FeCo5 (P-62m); RPA@PBEsol (remark: doubtful: it includes the strain energy of another functional's geometry); enthalpy of mixing ΔH_mix with respect to pure P63/mmc cobalt and P63/mmc iron -7.347 meV atom⁻¹